Simulation summary

Compound, Symmetry, Method, Terbium 5d occupation number per atom, Centre of gravity of the occupied Tb 5d states with respect to the Fermi energy [eV]
Tb, R-3m, r²SCAN, 2.1, -1.04